AgTiO2 (C2/m, No. 12) was studied in r2SCAN+U, where its volume equals 13.4 Å³ per atom.

Within r2SCAN, Ir2MnSn (I4/mmm, No. 139) is found to have a volume of 15.4 Å³ per atom.

CuIn2GeO6 (P2_1/c, No. 14) was studied in r2SCAN+rVV10, where its volume equals 10.8 Å³ per atom.

Within r2SCAN, Fe5Ir7 (Cmmm, No. 65) is found to have a volume of 13.4 Å³ per atom.

Within r2SCAN, Lu2MgSnO6 (P2_1/c, No. 14) is found to have a volume of 11.6 Å³ per atom.

Within r2SCAN, YCoC (Cmcm, No. 63) is found to have a volume of 16.2 Å³ per atom.

La2CeTh4O13 (P1, No. 1) was studied in r2SCAN, where its volume equals 15.5 Å³ per atom.

Within r2SCAN+rVV10, Zn2AuSbO6 (P-1, No. 2) is found to have a volume of 11.8 Å³ per atom.